Simulation summary

crystal & theory & remark & result \\
\hline
antifluorite Rh₂P(110) contact to orthorhombic AlGaN₂(100) [wurtzite (11-20)] & r2SCAN+rVV10 with HSE06 band edges & this method failed a lab check: a barrier's change between two metals on one substrate & electron barrier 2.25 eV; hole barrier 2.13 eV \\
Fm-3m CdF2(111) on Fm-3m Cs2SnCl6(111) & r2SCAN+rVV10 with HSE06 band edges & - & valence offset (film less substrate) -1.35 eV; conduction offset (film less substrate) -0.0448 eV \\